Cd₀.₆₂₅Sn₀.₃₇₅Se (P6₃mc), substitutionally disordered alloy / r2SCAN+rVV10 (remark: The cell didn't keep the structure that is given, since its atoms moved up to 2.0 Å from their sites and it was strained by 6%, so its values are those of a distorted form) / ⟨Cd–Se⟩ bond length: 2.67 Å / ⟨Sn–Se⟩ bond length: 2.92 Å
Zr(S₀.₆₂₈O₀.₃₇₂)₂ (P-3m1), substitutionally disordered alloy / r2SCAN+rVV10 (remark: The cell didn't keep the structure that is given, since its atoms lie 0.35 Å (rms) from their sites, so its values are those of a distorted form) / ⟨Zr–S⟩ bond length: 2.57 Å / ⟨Zr–O⟩ bond length: 2.11 Å
Hg0.758Pb0.242Te (F-43m), random alloy / r2SCAN+rVV10 (remark: The cell didn't keep the structure that is given, since its atoms moved up to 2.1 Å from their sites, the atoms of one kind of site moved 0.51 Å together and it was strained by 8%, so its values are those of a distorted form; The semilocal gap was 0.20 eV narrower at other k-points than at the end members' valleys, so the gap is too wide by about that) / ⟨Hg–Te⟩ bond length: 2.90 Å / ⟨Pb–Te⟩ bond length: 3.17 Å
Ru₀.₅Sc₀.₅Al (Pm-3m), substitutionally disordered alloy / r2SCAN (remark: The cell didn't keep the structure that is given, since its atoms moved up to 1.5 Å from their sites and it was strained by 7%, so its values are those of a distorted form) / ⟨Ru–Al⟩ bond length: 2.69 Å / ⟨Sc–Al⟩ bond length: 2.95 Å
B₀.₉₄₆Al₀.₀₅₄N (P6₃/mmc), substitutionally disordered alloy / r2SCAN+rVV10 (remark: The cell didn't keep the structure that is given, since its atoms moved up to 1.0 Å from their sites, so its values are those of a distorted form) / ⟨B–N⟩ bond length: 1.45 Å / ⟨Al–N⟩ bond length: 1.77 Å
Sn₀.₇₃₃La₀.₂₆₇Te (Fm-3m), substitutionally disordered alloy / r2SCAN+rVV10 (remark: The cell didn't keep the structure that is given, since its atoms moved up to 1.9 Å from their sites, so its values are those of a distorted form) / ⟨Sn–Te⟩ bond length: 3.34 Å / ⟨La–Te⟩ bond length: 3.26 Å
Mo₀.₇₅Pt₀.₂₅S₂ (R3m), substitutionally disordered alloy / r2SCAN+rVV10 (remark: The cell didn't keep the structure that is given, since its atoms lie 0.32 Å (rms) from their sites, so its values are those of a distorted form) / ⟨Mo–S⟩ bond length: 2.42 Å / ⟨Pt–S⟩ bond length: 2.57 Å
Pb₀.₂₃₃Sc₀.₇₆₇S (Cm), substitutionally disordered alloy / r2SCAN+rVV10 (remark: The cell didn't keep the structure that is given, since its atoms moved up to 2.8 Å from their sites, the atoms of one kind of site moved 0.88 Å together and it was strained by 17%, so its values are those of a distorted form) / ⟨Pb–S⟩ bond length: 3.82 Å / ⟨Sc–S⟩ bond length: 3.01 Å